First-principles data

r2SCAN molecular dynamics run on bare amorphous Al2O3, one impact of a neutral 5 eV H atom, incident along the normal, on a line that passes 0.79 Å from O 0.6 Å below the top and 0.88 Å from Al 1.2 Å below the top, slab at 0 K (remark: one trajectory, not a mean; a learned potential made the glass) finished: greatest depth of the H (below the host's highest atom, negative above it) = 0.34 Å, closest approach of the projectile to any Al atom = 1.20 Å, closest approach of the projectile to any O atom = 0.95 Å, greatest recoil energy of any of the slab's Al atoms = 0.38 eV, greatest recoil energy of any of the slab's O atoms = 0.34 eV